Computed values

the Bethe-Salpeter equation (on r2SCAN's bands) gives GeTe2Se2S6O18F6 [P-1] an E_b^BSE (lowest singlet exciton) of 1.346 eV, an energy offset ΔE of the lowest optically bright exciton from the lowest singlet state of 0.000 meV, an energy of the first non-dark singlet exciton relative to the lowest singlet of 0.000 meV, a total oscillator strength f_tot of the first bright exciton of 0.24 per nm³, an oscillator strength f of the lowest-energy bright exciton, maximized over light polarization of 0.7 per nm³ and a ΔE_ST of 1541.5 meV.

r2SCAN+rVV10 predicts that Nb3LiSbBr3Cl4 [P3m1] has a heat of formation of -1.23 eV per atom.